Relaxed structures from a DFT study of the reaction O-H* + O-As(NMe2)2* → (O)2As(NMe2)* + HNMe2 (later ligand exchange; following O-H* + As(NMe2)3 → O-As(NMe2)2* + HNMe2; the grafted As is bonded to one O of the surface) on amorphous SiO2 with 4.1 OH per nm²

They can include metastable forms, forms that only their symmetry keeps from distorting, and reference structures, such as a clean host or a free molecule. Many lattices were held, and may come from another functional. Learned potentials proposed many of the starting structures, and made any amorphous part.

A slab (1 As, 4 C, 23 H, 2 N, 60 O and 29 Si atoms), relaxed in r2SCAN+rVV10 with the first 34 atoms held:
119
Lattice="12.0481 0 0 -0.1842 12.0409 0 0 0 25" pbc="T T F"
H 6.495 8.504 6
H 1.397 2.37 6.221
H 5.891 4.253 6.189
H 11.44 11.547 6.236
O 0.269 11.591 6.618
O 0.771 2.226 6.933
O 8.161 3.645 7.092
H 10.633 4.226 7.212
Si 6.606 3.958 7.436
Si 6.571 8.685 7.449
Si 0.771 0.764 7.654
O 7.192 10.182 7.744
H 2.94 4.14 7.884
Si 9.444 3.98 8.027
O 5.941 2.668 8.148
O 7.549 7.546 8.092
O 5.076 8.57 8.086
O 2.237 0.405 8.21
O 6.488 5.182 8.481
O 9.145 0.083 8.704
O 11.695 0.874 8.784
O 9.067 5.368 8.81
O 3.884 10.753 8.875
O 9.703 2.679 8.951
Si 7.654 6.183 8.968
Si 7.948 10.878 9.001
Si 3.326 0.06 9.347
Si 10.2 1.178 9.301
Si 4.285 9.267 9.312
O 8.806 9.659 9.647
O 2.968 8.441 9.835
O 6.863 11.426 10.101
O 5.329 9.28 10.562
O 2.308 11.819 10.685
Si 3.011 4.289 9.325
O 2.997 5.884 9.463
O 4.471 1.164 9.66
Si 5.364 2.516 9.669
O 4.38 3.748 9.991
O 1.799 3.563 10.124
O 7.314 6.42 10.534
Si 2.844 7.02 10.569
O 6.526 2.623 10.807
O 10.348 1.095 10.903
Si 9.194 9.477 11.22
O 1.394 6.803 11.268
O 11.723 3.282 11.541
O 10.674 10 11.531
Si 1.292 3.302 11.642
O 4.129 7.024 11.575
O 8.998 7.96 11.71
Si 7.102 11.491 11.707
O 9.035 3.184 11.77
Si 10.446 2.366 11.914
Si 4.957 8.398 11.909
O 7.958 0.862 12.045
Si 7.604 2.436 12.009
Si 7.653 7.084 11.961
Si 2.004 0.27 12.143
O 8.168 10.358 12.107
O 1.938 1.908 12.207
O 0.335 11.765 12.393
O 6.401 7.99 12.496
O 1.716 4.575 12.592
Si 1.179 6.115 12.728
O 5.855 11.321 12.725
O 3.962 9.252 12.847
Si 11.408 10.576 12.853
O 7.948 6.044 13.156
O 11.722 6.111 13.337
O 2.764 11.621 13.275
O 10.719 1.844 13.406
O 0.187 9.303 13.421
O 7.114 2.771 13.515
O 1.968 7.168 13.699
O 10.357 11.246 13.913
Si 3.366 10.268 13.959
Si 1.166 8.431 14.381
Si 5.95 11.277 14.377
Si 10.317 0.727 14.51
H 2.522 3.136 14.461
H 8.025 10.44 14.537
Si 8.276 6.434 14.712
O 9.744 7.145 14.741
O 8.752 0.996 14.832
H 0.827 2.813 14.849
O 6.224 0.731 14.946
Si 7.369 1.868 14.872
Si 11.228 6.53 14.851
O 2.282 9.48 14.885
O 7.133 10.266 14.863
O 4.571 10.671 14.939
H 7.048 8.289 15.146
C 1.811 3.006 15.278
H 3.484 5.205 15.294
O 7.15 7.355 15.387
O 0.187 7.682 15.448
O 8.411 5.064 15.588
O 11.253 0.863 15.804
H 9.348 4.867 15.784
O 11.187 5.214 15.808
H 2.119 2.121 15.853
H 7.534 3.714 16.051
N 1.796 4.218 16.079
H 11.397 1.755 16.222
O 7.238 2.788 16.174
C 3.089 4.863 16.257
H 3.82 4.177 16.704
H 2.992 5.734 16.911
As 0.422 4.774 17.094
N 11.681 3.076 17.403
H 9.701 3.834 17.436
H 1.526 2.262 17.897
H 9.887 2.192 18.041
C 10.351 3.183 18.019
C 0.513 2.302 18.296
H 0.13 1.279 18.36
H 10.393 3.566 19.049
H 0.548 2.717 19.314

A slab (1 As, 4 C, 23 H, 2 N, 60 O and 29 Si atoms), relaxed in r2SCAN+rVV10 with the first 34 atoms held:
119
Lattice="12.0481 0 0 -0.1842 12.0409 0 0 0 25" pbc="T T F"
H 6.495 8.504 6
H 1.397 2.37 6.221
H 5.891 4.253 6.189
H 11.44 11.547 6.236
O 0.269 11.591 6.618
O 0.771 2.226 6.933
O 8.161 3.645 7.092
H 10.633 4.226 7.212
Si 6.606 3.958 7.436
Si 6.571 8.685 7.449
Si 0.771 0.764 7.654
O 7.192 10.182 7.744
H 2.94 4.14 7.884
Si 9.444 3.98 8.027
O 5.941 2.668 8.148
O 7.549 7.546 8.092
O 5.076 8.57 8.086
O 2.237 0.405 8.21
O 6.488 5.182 8.481
O 9.145 0.083 8.704
O 11.695 0.874 8.784
O 9.067 5.368 8.81
O 3.884 10.753 8.875
O 9.703 2.679 8.951
Si 7.654 6.183 8.968
Si 7.948 10.878 9.001
Si 3.326 0.06 9.347
Si 10.2 1.178 9.301
Si 4.285 9.267 9.312
O 8.806 9.659 9.647
O 2.968 8.441 9.835
O 6.863 11.426 10.101
O 5.329 9.28 10.562
O 2.308 11.819 10.685
Si 3.004 4.285 9.327
O 2.988 5.881 9.452
O 4.475 1.164 9.663
Si 5.365 2.52 9.679
O 4.378 3.751 9.989
O 1.797 3.556 10.134
O 7.31 6.447 10.523
Si 2.849 7.014 10.564
O 10.309 1.075 10.905
O 6.497 2.632 10.865
Si 9.22 9.49 11.21
O 1.403 6.794 11.265
O 11.715 3.234 11.54
O 10.705 10.007 11.498
O 4.148 7.007 11.553
Si 1.284 3.282 11.651
O 9.016 7.979 11.705
Si 7.092 11.462 11.708
O 9.018 3.161 11.788
Si 10.43 2.337 11.925
Si 7.662 7.118 11.941
Si 4.954 8.39 11.902
O 7.885 0.848 12.109
Si 7.589 2.426 12.057
O 8.208 10.379 12.101
Si 2.015 0.26 12.152
O 1.95 1.897 12.216
O 0.343 11.765 12.399
O 6.406 8.008 12.49
O 1.682 4.557 12.603
Si 1.151 6.102 12.716
O 5.845 11.208 12.705
O 3.922 9.213 12.829
Si 11.433 10.553 12.837
O 7.977 6.058 13.1
O 11.676 6.135 13.282
O 2.77 11.593 13.279
O 10.682 1.808 13.414
O 0.205 9.272 13.379
O 7.199 2.762 13.622
O 1.945 7.123 13.715
O 10.379 11.197 13.908
Si 3.342 10.221 13.957
Si 1.135 8.391 14.38
Si 5.947 11.176 14.354
Si 10.357 0.671 14.524
H 2.738 3.088 14.494
H 7.692 4.271 14.595
H 8.047 10.438 14.576
Si 8.214 6.332 14.699
O 6.226 0.646 14.878
O 8.786 0.884 14.886
Si 7.403 1.738 14.932
Si 11.27 6.399 14.864
O 9.729 6.85 14.932
O 2.255 9.444 14.885
O 7.152 10.204 14.859
O 4.57 10.585 14.93
H 1.084 2.663 14.954
H 7.177 8.305 15.195
C 2.085 2.863 15.341
O 7.994 4.847 15.323
O 7.168 7.349 15.365
O 0.127 7.662 15.425
H 3.71 5.083 15.491
O 11.535 5.044 15.688
O 11.334 0.815 15.778
H 2.459 1.948 15.825
H 11.523 1.707 16.204
O 7.225 2.546 16.303
H 7.509 3.474 16.333
N 2.069 3.99 16.253
C 3.344 4.663 16.437
H 4.103 3.968 16.819
H 9.865 3.799 16.968
As 0.614 4.64 17.08
H 3.242 5.482 17.154
N 11.768 2.982 17.339
C 10.366 3.199 17.728
H 9.861 2.231 17.792
H 1.471 2.084 18.098
H 12.013 1.216 18.439
C 0.422 2.208 18.373
H 10.271 3.698 18.705
H 0.367 2.678 19.366

A slab (1 As, 4 C, 23 H, 2 N, 60 O and 29 Si atoms), relaxed in r2SCAN+rVV10 with the first 34 atoms held:
119
Lattice="12.0481 0 0 -0.1842 12.0409 0 0 0 25" pbc="T T F"
H 6.495 8.504 6
H 1.397 2.37 6.221
H 5.891 4.253 6.189
H 11.44 11.547 6.236
O 0.269 11.591 6.618
O 0.771 2.226 6.933
O 8.161 3.645 7.092
H 10.633 4.226 7.212
Si 6.606 3.958 7.436
Si 6.571 8.685 7.449
Si 0.771 0.764 7.654
O 7.192 10.182 7.744
H 2.94 4.14 7.884
Si 9.444 3.98 8.027
O 5.941 2.668 8.148
O 7.549 7.546 8.092
O 5.076 8.57 8.086
O 2.237 0.405 8.21
O 6.488 5.182 8.481
O 9.145 0.083 8.704
O 11.695 0.874 8.784
O 9.067 5.368 8.81
O 3.884 10.753 8.875
O 9.703 2.679 8.951
Si 7.654 6.183 8.968
Si 7.948 10.878 9.001
Si 3.326 0.06 9.347
Si 10.2 1.178 9.301
Si 4.285 9.267 9.312
O 8.806 9.659 9.647
O 2.968 8.441 9.835
O 6.863 11.426 10.101
O 5.329 9.28 10.562
O 2.308 11.819 10.685
Si 3.012 4.292 9.324
O 3.014 5.888 9.444
O 4.473 1.162 9.66
Si 5.361 2.516 9.667
O 4.38 3.747 9.991
O 1.801 3.576 10.133
O 7.321 6.425 10.534
Si 2.851 7.015 10.559
O 6.516 2.616 10.819
O 10.324 1.088 10.905
O 1.399 6.788 11.243
Si 9.196 9.474 11.219
O 11.719 3.264 11.527
O 10.669 10.018 11.526
Si 1.288 3.303 11.648
O 4.136 7.014 11.564
O 9.001 7.963 11.719
Si 7.095 11.48 11.703
O 9.023 3.178 11.763
Si 10.437 2.364 11.91
Si 4.96 8.388 11.904
Si 7.597 2.437 12.015
Si 7.661 7.075 11.971
Si 2.002 0.273 12.144
O 7.921 0.856 12.094
O 8.171 10.36 12.107
O 1.946 1.911 12.209
O 0.324 11.789 12.391
O 6.404 7.987 12.494
O 1.687 4.575 12.607
Si 1.152 6.122 12.707
O 5.836 11.273 12.698
O 3.951 9.235 12.839
Si 11.4 10.595 12.85
O 7.951 6.024 13.15
O 11.683 6.161 13.272
O 2.756 11.607 13.272
O 10.693 1.853 13.406
O 0.185 9.328 13.409
O 7.123 2.78 13.537
O 1.944 7.169 13.683
O 10.342 11.265 13.91
Si 3.347 10.245 13.952
Si 5.943 11.21 14.343
Si 1.136 8.426 14.372
H 8.011 10.349 14.42
Si 10.342 0.743 14.527
H 2.725 3.128 14.518
Si 8.248 6.35 14.738
Si 7.366 1.82 14.836
Si 11.239 6.473 14.834
O 9.731 7.02 14.814
O 7.143 10.226 14.829
O 6.241 0.671 14.901
O 8.784 1.039 14.921
H 1.055 2.725 14.941
O 2.266 9.465 14.882
O 4.564 10.637 14.931
H 7.068 8.266 15.106
C 2.042 2.945 15.353
H 3.632 5.202 15.419
O 7.137 7.335 15.365
O 0.147 7.687 15.423
O 8.363 5.006 15.597
O 11.437 5.124 15.691
O 11.316 0.869 15.788
H 7.645 4.389 15.801
H 2.398 2.054 15.892
O 7.094 2.79 16.119
H 11.503 1.764 16.206
N 1.996 4.119 16.204
C 3.256 4.819 16.376
H 4.022 4.156 16.801
H 7.023 2.372 16.98
H 9.811 3.836 16.973
As 0.537 4.741 17.056
H 3.129 5.668 17.053
N 11.735 3.062 17.337
C 10.332 3.253 17.731
H 9.859 2.267 17.812
H 1.462 2.218 18.104
H -0.02 1.314 18.45
C 0.409 2.317 18.376
H 10.235 3.754 18.707
H 0.342 2.794 19.366

A slab (1 As, 4 C, 23 H, 2 N, 60 O and 29 Si atoms), relaxed in r2SCAN+rVV10 with the first 34 atoms held:
119
Lattice="12.0481 0 0 -0.1842 12.0409 0 0 0 25" pbc="T T F"
H 6.495 8.504 6
H 1.397 2.37 6.221
H 5.891 4.253 6.189
H 11.44 11.547 6.236
O 0.269 11.59 6.618
O 0.771 2.226 6.933
O 8.161 3.645 7.092
H 10.634 4.226 7.212
Si 6.606 3.958 7.436
Si 6.571 8.685 7.449
Si 0.771 0.764 7.654
O 7.192 10.182 7.744
H 2.94 4.14 7.884
Si 9.444 3.98 8.027
O 5.941 2.668 8.148
O 7.549 7.546 8.092
O 5.076 8.57 8.086
O 2.237 0.405 8.21
O 6.488 5.182 8.481
O 9.145 0.083 8.704
O 11.695 0.874 8.784
O 9.067 5.368 8.81
O 3.884 10.753 8.875
O 9.703 2.679 8.951
Si 7.654 6.183 8.968
Si 7.948 10.878 9
Si 3.326 0.06 9.346
Si 10.2 1.178 9.301
Si 4.285 9.267 9.312
O 8.806 9.659 9.647
O 2.968 8.441 9.835
O 6.863 11.426 10.101
O 5.329 9.28 10.562
O 2.308 11.819 10.685
Si 3.011 4.287 9.325
O 2.993 5.883 9.464
O 4.471 1.164 9.66
Si 5.364 2.516 9.669
O 4.382 3.749 9.991
O 1.802 3.556 10.123
O 7.315 6.418 10.535
Si 2.843 7.02 10.569
O 6.526 2.622 10.809
O 10.35 1.095 10.903
Si 9.194 9.476 11.219
O 1.393 6.804 11.269
O 11.725 3.284 11.538
O 10.675 9.997 11.532
Si 1.293 3.3 11.642
O 4.128 7.024 11.574
O 8.998 7.959 11.709
Si 7.104 11.491 11.706
O 9.037 3.185 11.766
Si 10.447 2.368 11.911
Si 4.958 8.396 11.908
O 7.961 0.862 12.045
Si 7.607 2.435 12.009
Si 7.654 7.082 11.962
Si 2.005 0.269 12.144
O 8.169 10.357 12.105
O 1.936 1.906 12.212
O 0.337 11.761 12.395
O 6.401 7.988 12.495
O 1.72 4.575 12.588
Si 1.182 6.114 12.728
O 5.857 11.323 12.724
O 3.965 9.252 12.848
Si 11.409 10.573 12.855
O 7.951 6.046 13.16
O 11.728 6.103 13.345
O 2.767 11.62 13.274
O 10.722 1.847 13.403
O 0.185 9.3 13.427
O 7.121 2.771 13.516
O 1.971 7.169 13.698
O 10.355 11.247 13.91
Si 3.369 10.268 13.959
Si 1.169 8.429 14.383
Si 5.954 11.278 14.376
Si 10.326 0.729 14.509
H 2.573 3.23 14.482
H 8.032 10.449 14.541
Si 8.28 6.443 14.714
O 9.752 7.143 14.744
O 8.764 1.002 14.843
O 6.234 0.731 14.947
Si 7.377 1.871 14.874
H 0.902 2.82 14.891
Si 11.234 6.524 14.858
O 2.285 9.48 14.885
O 7.138 10.267 14.859
O 4.575 10.673 14.939
H 7.061 8.31 15.136
C 1.88 3.063 15.308
H 3.506 5.287 15.382
O 7.16 7.376 15.381
O 0.196 7.676 15.453
O 8.405 5.078 15.6
O 11.279 0.859 15.792
H 9.338 4.888 15.813
O 11.186 5.21 15.82
H 2.241 2.196 15.879
H 7.529 3.722 16.047
N 1.811 4.271 16.113
H 11.433 1.748 16.212
O 7.241 2.793 16.174
C 3.087 4.941 16.334
H 3.816 4.27 16.807
H 2.951 5.812 16.98
As 0.409 4.774 17.12
N 11.705 3.053 17.397
H 9.683 3.686 17.367
H 1.57 2.3 17.909
C 10.363 3.115 17.995
H 9.963 2.1 18.069
H 0.202 1.266 18.348
C 0.55 2.301 18.297
H 10.369 3.557 19.003
H 0.56 2.711 19.318

A slab (1 As, 4 C, 23 H, 2 N, 60 O and 29 Si atoms), relaxed in r2SCAN+rVV10 with the first 34 atoms held:
119
Lattice="12.0481 0 0 -0.1842 12.0409 0 0 0 27.5" pbc="T T F"
H 6.495 8.504 6
H 1.397 2.37 6.221
H 5.891 4.253 6.189
H 11.44 11.547 6.236
O 0.269 11.59 6.618
O 0.771 2.226 6.933
O 8.161 3.645 7.092
H 10.634 4.226 7.212
Si 6.606 3.958 7.436
Si 6.571 8.685 7.449
Si 0.771 0.764 7.654
O 7.192 10.182 7.744
H 2.94 4.14 7.884
Si 9.444 3.98 8.027
O 5.941 2.668 8.148
O 7.549 7.546 8.092
O 5.076 8.57 8.086
O 2.237 0.405 8.21
O 6.488 5.182 8.481
O 9.145 0.083 8.704
O 11.695 0.874 8.784
O 9.067 5.368 8.81
O 3.884 10.753 8.875
O 9.703 2.679 8.951
Si 7.654 6.183 8.968
Si 7.948 10.878 9
Si 3.326 0.06 9.346
Si 10.2 1.178 9.301
Si 4.285 9.267 9.312
O 8.806 9.659 9.647
O 2.968 8.441 9.835
O 6.863 11.426 10.101
O 5.329 9.28 10.562
O 2.308 11.819 10.685
Si 3.012 4.288 9.325
O 2.992 5.883 9.467
O 4.471 1.165 9.66
Si 5.364 2.517 9.669
O 4.382 3.749 9.991
O 1.802 3.557 10.124
O 7.315 6.419 10.534
Si 2.842 7.021 10.572
O 6.526 2.621 10.809
O 10.349 1.094 10.903
Si 9.195 9.477 11.219
O 1.393 6.804 11.272
O 11.724 3.283 11.537
O 10.675 9.999 11.532
Si 1.293 3.301 11.642
O 4.128 7.024 11.576
O 8.999 7.96 11.709
Si 7.103 11.491 11.706
O 9.037 3.184 11.766
Si 10.447 2.367 11.912
Si 4.958 8.397 11.909
O 7.96 0.861 12.047
Si 7.607 2.436 12.009
Si 7.655 7.084 11.961
Si 2.005 0.271 12.144
O 8.169 10.357 12.106
O 1.938 1.908 12.211
O 0.337 11.764 12.395
O 6.402 7.989 12.494
O 1.718 4.576 12.59
Si 1.181 6.115 12.732
O 5.856 11.321 12.724
O 3.965 9.253 12.848
Si 11.409 10.575 12.854
O 7.95 6.047 13.158
O 11.726 6.105 13.348
O 2.767 11.621 13.273
O 10.722 1.847 13.404
O 0.188 9.303 13.424
O 7.123 2.773 13.517
O 1.97 7.169 13.702
O 10.358 11.249 13.913
Si 3.369 10.269 13.958
Si 1.169 8.432 14.383
Si 5.954 11.279 14.376
Si 10.328 0.731 14.512
H 2.556 3.208 14.481
H 8.032 10.449 14.541
Si 8.277 6.446 14.712
O 9.749 7.149 14.74
O 8.766 1.004 14.845
O 6.234 0.733 14.944
Si 7.379 1.872 14.874
H 0.875 2.827 14.88
Si 11.231 6.531 14.859
O 2.286 9.482 14.885
O 7.138 10.269 14.861
O 4.575 10.674 14.939
H 7.058 8.313 15.135
C 1.854 3.057 15.303
H 3.495 5.272 15.352
O 7.155 7.378 15.377
O 0.192 7.684 15.453
O 8.402 5.082 15.598
O 11.278 0.866 15.797
H 9.336 4.893 15.813
O 11.182 5.222 15.827
H 2.196 2.187 15.881
H 7.527 3.723 16.048
N 1.8 4.27 16.101
H 11.422 1.756 16.22
O 7.24 2.794 16.175
C 3.081 4.934 16.309
H 3.81 4.263 16.782
H 2.953 5.811 16.949
As 0.41 4.784 17.119
N 11.693 3.07 17.405
H 9.675 3.715 17.374
H 1.554 2.313 17.927
C 10.354 3.145 18.005
H 9.947 2.133 18.087
C 0.532 2.317 18.31
H 0.183 1.281 18.358
H 10.363 3.594 19.009
H 0.538 2.725 19.331

A slab (1 As, 4 C, 23 H, 2 N, 60 O and 29 Si atoms), relaxed in r2SCAN+rVV10 with the first 34 atoms held:
119
Lattice="12.0481 0 0 -0.1842 12.0409 0 0 0 27.5" pbc="T T F"
H 6.495 8.504 6
H 1.397 2.37 6.221
H 5.891 4.253 6.189
H 11.44 11.547 6.236
O 0.269 11.59 6.618
O 0.771 2.226 6.933
O 8.161 3.645 7.092
H 10.634 4.226 7.212
Si 6.606 3.958 7.436
Si 6.571 8.685 7.449
Si 0.771 0.764 7.654
O 7.192 10.182 7.744
H 2.94 4.14 7.884
Si 9.444 3.98 8.027
O 5.941 2.668 8.148
O 7.549 7.546 8.092
O 5.076 8.57 8.086
O 2.237 0.405 8.21
O 6.488 5.182 8.481
O 9.145 0.083 8.704
O 11.695 0.874 8.784
O 9.067 5.368 8.81
O 3.884 10.753 8.875
O 9.703 2.679 8.951
Si 7.654 6.183 8.968
Si 7.948 10.878 9
Si 3.326 0.06 9.346
Si 10.2 1.178 9.301
Si 4.285 9.267 9.312
O 8.806 9.659 9.647
O 2.968 8.441 9.835
O 6.863 11.426 10.101
O 5.329 9.28 10.562
O 2.308 11.819 10.685
Si 3.02 4.291 9.328
O 3.022 5.889 9.45
O 4.473 1.163 9.661
Si 5.368 2.514 9.67
O 4.387 3.747 9.992
O 1.811 3.587 10.152
O 7.313 6.418 10.535
Si 2.858 7.016 10.563
O 6.528 2.621 10.812
O 10.348 1.09 10.902
Si 9.194 9.475 11.218
O 1.409 6.781 11.258
O 11.727 3.275 11.537
O 10.678 9.992 11.518
O 4.136 7.025 11.575
Si 1.294 3.303 11.663
O 8.999 7.957 11.708
Si 7.105 11.492 11.705
O 9.04 3.184 11.76
Si 10.448 2.363 11.909
Si 4.959 8.4 11.91
O 7.965 0.861 12.041
Si 7.612 2.435 12.009
Si 7.651 7.086 11.96
Si 2.005 0.274 12.143
O 8.172 10.359 12.107
O 1.943 1.909 12.221
O 0.331 11.773 12.374
O 6.406 8.001 12.491
O 1.687 4.567 12.639
Si 1.175 6.116 12.722
O 5.856 11.327 12.723
Si 11.418 10.574 12.833
O 3.966 9.249 12.853
O 7.929 6.052 13.167
O 11.701 6.156 13.299
O 2.754 11.61 13.274
O 10.713 1.838 13.4
O 0.215 9.309 13.391
O 7.142 2.767 13.523
O 1.964 7.161 13.7
O 10.37 11.229 13.902
Si 3.367 10.268 13.961
Si 1.172 8.435 14.367
Si 5.95 11.283 14.375
Si 10.332 0.71 14.498
H 8.017 10.43 14.504
Si 8.238 6.475 14.718
O 9.71 7.19 14.721
O 8.766 0.958 14.827
Si 11.19 6.576 14.801
Si 7.4 1.856 14.874
O 2.288 9.473 14.891
O 7.131 10.264 14.853
O 4.57 10.681 14.94
O 6.239 0.733 14.95
H 7.037 8.354 15.136
O 7.127 7.418 15.38
O 0.164 7.703 15.424
O 8.367 5.129 15.631
O 11.283 0.853 15.781
H 9.302 4.906 15.797
O 11.137 5.252 15.755
H 7.536 3.72 16.043
H 11.422 1.757 16.171
O 7.318 2.776 16.179
As 0.523 4.679 16.756
N 11.715 3.1 17.313
H 9.706 3.748 17.447
H 1.599 2.285 17.593
C 10.438 3.184 18.023
H 11.03 7.434 17.977
H 1.408 7.618 17.968
H 10.04 2.171 18.147
C 0.64 2.342 18.117
H 2.396 6.148 18.132
H 0.27 1.322 18.249
N 0.318 5.801 18.186
H 10.255 5.858 18.203
C 11.11 6.467 18.494
C 1.478 6.64 18.465
H 10.547 3.64 19.017
H 0.799 2.792 19.107
H 1.563 6.807 19.545
H 11.047 6.651 19.573

A slab (1 As, 4 C, 23 H, 2 N, 60 O and 29 Si atoms), relaxed in r2SCAN+rVV10 with the first 34 atoms held:
119
Lattice="12.0481 0 0 -0.1842 12.0409 0 0 0 27.5" pbc="T T F"
H 6.495 8.504 6
H 1.397 2.37 6.221
H 5.891 4.253 6.189
H 11.44 11.547 6.236
O 0.269 11.59 6.618
O 0.771 2.226 6.933
O 8.161 3.645 7.092
H 10.634 4.226 7.212
Si 6.606 3.958 7.436
Si 6.571 8.685 7.449
Si 0.771 0.764 7.654
O 7.192 10.182 7.744
H 2.94 4.14 7.884
Si 9.444 3.98 8.027
O 5.941 2.668 8.148
O 7.549 7.546 8.092
O 5.076 8.57 8.086
O 2.237 0.405 8.21
O 6.488 5.182 8.481
O 9.145 0.083 8.704
O 11.695 0.874 8.784
O 9.067 5.368 8.81
O 3.884 10.753 8.875
O 9.703 2.679 8.951
Si 7.654 6.183 8.968
Si 7.948 10.878 9
Si 3.326 0.06 9.346
Si 10.2 1.178 9.301
Si 4.285 9.267 9.312
O 8.806 9.659 9.647
O 2.968 8.441 9.835
O 6.863 11.426 10.101
O 5.329 9.28 10.562
O 2.308 11.819 10.685
Si 3.016 4.297 9.332
O 3.007 5.893 9.47
O 4.471 1.164 9.663
Si 5.369 2.516 9.671
O 4.385 3.748 9.991
O 1.807 3.598 10.163
O 7.327 6.429 10.534
Si 2.854 7.023 10.583
O 6.537 2.621 10.805
O 10.362 1.093 10.901
Si 9.196 9.465 11.211
O 1.416 6.793 11.303
O 10.689 9.995 11.455
O 11.735 3.273 11.57
O 4.138 7.032 11.586
Si 1.303 3.316 11.679
O 9.012 7.957 11.721
Si 7.117 11.495 11.704
O 9.054 3.178 11.787
Si 10.458 2.353 11.923
Si 4.974 8.401 11.914
O 7.995 0.86 12.014
Si 7.618 2.43 12.006
Si 7.667 7.071 11.977
Si 2.019 0.293 12.136
O 8.185 10.36 12.108
O 1.966 1.925 12.227
O 0.333 11.81 12.354
O 6.421 8.004 12.491
O 1.688 4.572 12.664
O 5.876 11.356 12.735
Si 1.174 6.12 12.766
Si 11.455 10.564 12.751
O 3.981 9.263 12.855
O 7.939 6.026 13.16
O 0.308 9.323 13.258
O 2.762 11.633 13.272
O 10.738 1.794 13.41
O 11.702 6.155 13.353
O 7.125 2.73 13.513
O 1.963 7.159 13.755
O 10.401 11.171 13.851
Si 3.382 10.287 13.953
Si 1.177 8.474 14.338
H 7.989 10.347 14.397
Si 5.965 11.297 14.389
Si 10.305 0.637 14.45
O 8.766 0.915 14.803
Si 8.205 6.36 14.76
Si 11.184 6.637 14.839
O 9.674 7.141 14.775
O 7.14 10.266 14.849
Si 7.416 1.858 14.881
O 2.281 9.519 14.881
O 4.574 10.705 14.942
O 6.253 0.736 14.997
H 7.056 8.311 15.083
O 7.107 7.386 15.363
O 0.089 7.869 15.377
O 8.318 5.059 15.64
O 11.187 0.767 15.816
H 11.92 0.153 15.903
H 7.691 3.785 15.907
O 11.455 5.455 15.92
O 7.423 2.816 16.147
As 10.852 3.946 16.594
H 8.839 5.145 17.086
H 1.013 5.638 17.588
N 0.207 3.706 17.705
H 10.386 6.843 17.778
H 2.197 4.349 17.86
N 9.544 4.921 17.87
H 11.624 1.727 17.994
H 1.331 1.966 18.088
C 1.186 4.696 18.108
H 8.588 3.093 18.24
C 0.357 2.409 18.335
C 10.042 6.13 18.527
C 9.006 3.927 18.808
H 9.236 6.588 19.108
H 1.147 4.872 19.192
H 10.868 5.878 19.195
H 0.294 2.492 19.43
H 8.211 4.376 19.41
H 9.802 3.579 19.471

A slab (1 As, 4 C, 23 H, 2 N, 60 O and 29 Si atoms), relaxed in r2SCAN+rVV10 with the first 34 atoms held:
119
Lattice="12.0481 0 0 -0.1842 12.0409 0 0 0 27.5" pbc="T T F"
H 6.495 8.504 6
H 1.397 2.37 6.221
H 5.891 4.253 6.189
H 11.44 11.547 6.236
O 0.269 11.59 6.618
O 0.771 2.226 6.933
O 8.161 3.645 7.092
H 10.634 4.226 7.212
Si 6.606 3.958 7.436
Si 6.571 8.685 7.449
Si 0.771 0.764 7.654
O 7.192 10.182 7.744
H 2.94 4.14 7.884
Si 9.444 3.98 8.027
O 5.941 2.668 8.148
O 7.549 7.546 8.092
O 5.076 8.57 8.086
O 2.237 0.405 8.21
O 6.488 5.182 8.481
O 9.145 0.083 8.704
O 11.695 0.874 8.784
O 9.067 5.368 8.81
O 3.884 10.753 8.875
O 9.703 2.679 8.951
Si 7.654 6.183 8.968
Si 7.948 10.878 9
Si 3.326 0.06 9.346
Si 10.2 1.178 9.301
Si 4.285 9.267 9.312
O 8.806 9.659 9.647
O 2.968 8.441 9.835
O 6.863 11.426 10.101
O 5.329 9.28 10.562
O 2.308 11.819 10.685
Si 3.023 4.3 9.328
O 3.039 5.897 9.448
O 4.472 1.162 9.661
Si 5.363 2.513 9.661
O 4.389 3.746 9.993
O 1.814 3.608 10.159
O 7.334 6.396 10.548
Si 2.856 7.017 10.567
O 6.549 2.614 10.772
O 10.357 1.095 10.902
Si 9.185 9.468 11.22
O 1.409 6.778 11.255
O 11.737 3.281 11.539
O 10.663 10.013 11.508
O 4.133 7.031 11.583
Si 1.304 3.328 11.674
O 8.999 7.952 11.713
Si 7.107 11.498 11.703
O 9.055 3.188 11.753
Si 10.464 2.369 11.908
Si 4.966 8.399 11.912
O 7.985 0.863 12.027
Si 7.626 2.436 11.966
Si 7.662 7.063 11.983
Si 2.006 0.294 12.135
O 8.156 10.349 12.111
O 1.958 1.928 12.22
O 0.321 11.815 12.371
O 6.411 7.988 12.487
O 1.682 4.589 12.653
Si 1.163 6.141 12.734
O 5.856 11.372 12.723
Si 11.413 10.602 12.811
O 3.991 9.27 12.858
O 7.939 6.058 13.223
O 11.693 6.207 13.298
O 2.752 11.629 13.269
O 10.727 1.843 13.404
O 0.235 9.36 13.364
O 7.105 2.786 13.456
O 1.962 7.2 13.69
O 10.355 11.259 13.88
Si 3.37 10.285 13.955
Si 1.164 8.468 14.359
Si 5.938 11.334 14.374
Si 10.279 0.731 14.485
H 8.007 10.466 14.461
O 9.707 7.324 14.671
O 8.726 1.009 14.813
Si 7.361 1.909 14.818
Si 8.264 6.571 14.756
Si 11.167 6.627 14.806
O 2.286 9.507 14.883
O 7.135 10.339 14.859
O 4.566 10.719 14.938
O 6.206 0.789 14.952
H 7.032 8.462 15.069
O 7.111 7.53 15.337
O 0.142 7.777 15.407
O 11.096 5.331 15.736
O 8.387 5.323 15.803
H 12.033 0.834 15.888
O 11.077 0.91 15.879
H 7.53 3.846 15.868
O 7.262 2.919 16.058
As 9.743 4.869 16.979
H 9.999 8.273 17.177
H 8.373 7.584 17.39
H 6.425 5.804 17.705
C 9.366 7.656 17.834
H 7.32 3.602 17.974
H -0.08 6.963 17.997
N 9.924 6.338 18.08
N 7.764 4.377 18.459
C 11.273 6.394 18.63
C 6.808 5.458 18.667
H 11.68 5.384 18.753
H 9.269 8.184 18.792
H 7.319 6.29 19.156
H 5.963 5.153 19.301
H 9.025 3.065 19.49
H 11.241 6.86 19.623
C 8.368 3.912 19.698
H 8.968 4.723 20.122
H 7.622 3.603 20.444
